| Crystal | Symmetry | Case | Method | Result |
|---|---|---|---|---|
| InTlF₂ | Imma, no. 74 | - | rVV10 | volume 20.9 Å³ per atom |
| AlPdRh₂ | I4/mmm, no. 139 | with the lattice vectors of Rh₂PdSn | r2SCAN | resistivity times mean free path, ρλ (in the basal plane) 9.635 10⁻¹⁶ Ω m²; resistivity times mean free path, ρλ (along c) 12.07 10⁻¹⁶ Ω m² |